Ba<sub>2</sub>P<sub>2</sub>TeO<sub>9</sub> [P-1, No. 2], for T = 300 K / r²SCAN / phonon frequency below which 50% of the heat is carried for a grain size of 100 nm: 42 cm^-1 / phonon frequency below which 90% of the heat is carried for a grain size of 100 nm: 160 cm^-1
RbSm<sub>3</sub>F<sub>10</sub> [Fm-3m, No. 225], for T = 300 K / r²SCAN / phonon frequency below which 50% of the heat is carried for a grain size of 100 nm: 48 cm^-1 / phonon frequency below which 90% of the heat is carried for a grain size of 100 nm: 185 cm^-1
Sr<sub>2</sub>BiIn<sub>3</sub>O<sub>8</sub> [R3m, No. 160], for T = 600 K / r²SCAN / phonon frequency below which 50% of the heat is carried for a grain size of 100 nm: 44 cm^-1 / phonon frequency below which 90% of the heat is carried for a grain size of 100 nm: 157 cm^-1
KLuS2 [R-3m], at 600 K / r²SCAN / phonon frequency below which 50% of the heat is carried for a grain size of 100 nm: 68 cm^-1 / phonon frequency below which 90% of the heat is carried for a grain size of 100 nm: 131 cm^-1
MgZn<sub>2</sub>Te<sub>3</sub> [Cc, No. 9], for T = 300 K / r2SCAN+rVV10 / phonon frequency below which 50% of the heat is carried for a grain size of 100 nm: 42 cm^-1 / phonon frequency below which 90% of the heat is carried for a grain size of 100 nm: 87 cm^-1
SrNi3(CO3)4 [R32], at 300 K / r2SCAN+U / phonon frequency below which 50% of the heat is carried for a grain size of 100 nm: 86 cm^-1 / phonon frequency below which 90% of the heat is carried for a grain size of 100 nm: 199 cm^-1
NiCaP2O7 [P-1], at 600 K / r2SCAN+U / phonon frequency below which 50% of the heat is carried for a grain size of 100 nm: 104 cm^-1 / phonon frequency below which 90% of the heat is carried for a grain size of 100 nm: 590 cm^-1
O3-potassium chromium disulfide, for T = 300 K / r²SCAN / phonon frequency below which 50% of the heat is carried for a grain size of 100 nm: 107 cm^-1 / phonon frequency below which 90% of the heat is carried for a grain size of 100 nm: 224 cm^-1
Ag2PdO2 [Immm], at 300 K / r²SCAN / phonon frequency below which 50% of the heat is carried for a grain size of 100 nm: 114 cm^-1 / phonon frequency below which 90% of the heat is carried for a grain size of 100 nm: 255 cm^-1
arsenopyrite (iron arsenic sulfide), for T = 300 K / r²SCAN / phonon frequency below which 50% of the heat is carried for a grain size of 100 nm: 132 cm^-1 / phonon frequency below which 90% of the heat is carried for a grain size of 100 nm: 250 cm^-1
AlSiO<sub>3</sub> [P-31m, No. 162], for T = 300 K / r²SCAN / phonon frequency below which 50% of the heat is carried for a grain size of 100 nm: 188 cm^-1 / phonon frequency below which 90% of the heat is carried for a grain size of 100 nm: 398 cm^-1
ZnMnCrS<sub>4</sub> [Imma, No. 74], for T = 300 K / r²SCAN / phonon frequency below which 50% of the heat is carried for a grain size of 100 nm: 74 cm^-1 / phonon frequency below which 90% of the heat is carried for a grain size of 100 nm: 177 cm^-1